Formula	Space group	System	Functional	Volume [Å^3/atom]
KSnS3	P-1, No. 2	-3% biaxial strain in the (001) plane	r2SCAN+D3(BJ)-ATM	25.7
In4AlP4Sb	R3m, No. 160	-	DFT-PBEsol	26.0
TiPd7	Fm-3m, No. 225	+3% biaxial strain in the (001) plane	GFN1-xTB (tight binding)	15.7
CaRh2AlSi	I4mm, No. 107	at 5 GPa	DFT-PBEsol	16.5